A gain peak (mostly the C-H stretch of CH3 bonded to N; the 2nd highest in wavenumber of 3 such) in the infrared difference spectrum (after less before, reacting groups only, field normal to the surface, 20 cm-1 line width) of the step Hf(NMe2)4 → Hf(NMe2)3* + NMe2* on Ru(0001) with a (2×2) O adlayer at quarter-monolayer coverage in hcp hollows (1.0 nm² supercell) was studied in r2SCAN+rVV10 (remark: such values missed their lab check in r2SCAN+rVV10; the product may have lower forms), where its ν̃_harm equals 2829 1/cm. Within rev-vdW-DF2, H2* on Al-terminated Al3Ta(110) precovered with 17.2 Al*/nm² (1.4 nm² surface supercell) (remark: a stray imaginary mode, so a lower structure may lie near) is found to have a Bader net charge Q_ads of -0.02 e, an adsorption-induced work function change of -0.02 eV and a largest harmonic frequency of the adsorbed species of 4271 1/cm.